[DFT (PBEsol)] Al₂Ti in Cmmm, point defect As_{Al} (site 3 of 3), 1 in 24: substitution energy = -0.04 eV